DFT results

When V2W2O11 (R-3m) is calculated with HSE06+D3, the computed minimum direct band gap is 1.822 eV.

When Ba2 La4 O7 S1 (R3m) (+4.5% isotropic strain within the (0001) plane) is calculated with HSE06+BSE, the RI at 589 nm (incl. excitons) is 2.121.

When HgCu2SiS2Se2 (Fmm2) is calculated with mBJ, the effective mass of electrons is 0.21 mₑ.

We ran HSEsol on Pd1 Si2 (I4/mcm) (remark: without LO-TO splitting) and found that its maximum zone-center phonon frequency (no LO-TO splitting) is 409 cm⁻¹.

We ran CHGNet 0.3.0 (machine-learned potential) on La2 Na1 O6 Ta1 (P2_1/c) (sheared by +1.5% between the [010] and [100] axes) and found that its E_strain is 0.375 meV per atom and its τ_shear is 0.558 GPa.

When In2B3AsBi4 (R3m) is calculated with HSE06 hybrid DFT, the computed energy band gap is 0.00 eV.

When Al1 Co2 Cu2 (I4/mmm) is calculated with r2SCAN meta-GGA (remark: doubtful: it relaxed to a cell whose proportions differ from the given one's by over 8%), the ΔH_f is -0.06 eV per atom.

When Cr1 O2 Sn1 (P6_3/mmc) is calculated with DFT (PBEsol), the C44 is 28.53 GPa, the largest atomic spin magnetic moment is 2.551 μB, the VRH Poisson's ratio is 0.334, the longitudinal acoustic velocity (polycrystalline average) is 5.842 km/s, the polycrystalline shear wave velocity is 2.918 km/s and the Debye temperature from elastic constants is 413.4 K.